Computed values

Compound & Space group & Case & Functional & Result \\
\hline
AlB$_3$N$_4$ & Imm2, #44 & - & PBE+D3(BJ) & longest Al bond length in the first coordination shell 1.698 Å \\
monoclinic aluminum niobate & - & -0.5% uniaxial strain along [100] & PBE & longest Al bond length in the first coordination shell 1.996 Å; strain averaged over the two transverse directions 0.145 % \\
YScAlN3 & Cm & +2% uniaxial strain along [010] & r2SCAN & longest Al bond length in the first coordination shell 2.220 Å; strain averaged over the two transverse directions -0.537 % \\
Ga5AlN6 & Cm & +3% biaxial strain in the (100) plane & PBE & longest Al bond length in the first coordination shell 1.957 Å; ε$_⊥$ (normal to the (100) plane) -1.643 % \\
Al$_4$P$_3$As & Amm2, #38 & - & PBE & longest Al bond length in the first coordination shell 2.454 Å \\
Cr$_2$AlAs & P2$_1$, #4 & +1.5% biaxial strain in the (100) plane & PBEsol & longest Al bond length in the first coordination shell 3.080 Å; ε$_⊥$ (normal to the (100) plane) -1.012 % \\
InGaAl2O6 & Cm & +4.5% biaxial strain in the (100) plane & PBEsol & longest Al bond length in the first coordination shell 1.836 Å; ε$_⊥$ (normal to the (100) plane) -5.361 % \\
Sc4GaAl3N8 & Pm & -1% uniaxial strain along [100] & PBEsol & longest Al bond length in the first coordination shell 2.172 Å; strain averaged over the two transverse directions 0.217 % \\